rigid-ion Morse (force field) run on davemaoite (monocalcium silicate) in Pm-3m, uniaxial [001] strain of +1% finished: energy difference ΔE with respect to the unstrained lattice = 0.418 meV per atom, applied uniaxial stress (σ > 0 for tension) = 1.379 GPa
PET-OMat-S (machine-learned potential) run on AlHKSb in R3m, biaxially strained by +1% in the (0001) plane finished: energy difference ΔE with respect to the unstrained lattice = 1.219 meV per atom, mean in-plane stress σ_∥ (positive = tensile) = 0.716 GPa